We ran HISS on HfZrMoZn (P4mm) and found that its cell volume per atom is 18.6 Å³/atom.